DFT results

crystal & functional & remark & result \\
\hline
Fm-3m TiN(100) on top of P-3m1 TiSe2(0001) & r2SCAN+rVV10 & - & work of separation 1.24 J/m²; shortest film–substrate distance 2.70 Å; work function of the film minus that of the substrate -2.65 eV \\
P6_3/mmc AuSn(10-11) on top of P-4m2 Ga2AsP(100) [zincblende (110)] & r2SCAN+rVV10 & this method failed a lab check: work of separation & work of separation 1.07 J/m² \\